Calculated properties

1. Ba2SrIn2As2P2 (Cm): HSE06 density 5.071 g/cm³, mean distance to the nearest neighbour 2.801 Å, lattice constant a 16.60 Å, lattice constant b 4.291 Å, lattice constant c 7.830 Å, β of the conventional cell 109.3 °